{"formula": "[AuCl₃(H₂O)] species in an aqueous medium", "case": "S = 0 state in square-planar geometry", "xc": "ωB97M-V/SMD//B3LYP-D4 with no outer waters", "lowest Wiberg bond order from Au to Cl": 0.46, "highest Wiberg bond order from Au to Cl": 0.61, "Wiberg bond order from Au to water": 0.25}